Calculated properties

- Al₂B₃P₄Sb (R3m): r²SCAN m_h* (harmonic average over directions) 0.331 m₀